Computed values

| Formula | Space group | Method | Volume [A^3/atom] |
|---|---|---|---|
| Sc2CS | I-42d | r2SCAN | 17.7 |
| intermetallic AuPd$_3$ | I4/mmm | PET-MAD-S 1.6 (machine-learned potential) | 15.6 |
| La2ScAlO6 | R-3 | PET-OMat-S (machine-learned potential) | 12.3 |
| Li2TlGaSe4 | I-4 | PET-OMAD-S+D3(BJ) (machine-learned potential) | 23.7 |